Calculated properties

Formula & Space group & Functional & Remark & Result \\
\hline
IrScSi$_{2}$ & #62 & r²SCAN & - & mean energy for a set of vacant lattice sites 1.91 eV \\
In$_{16}$CdGe$_{7}$Te$_{32}$(112) surface & #82 & GGA-PBEsol & may be polar & surface energy 0.28 J m-2 \\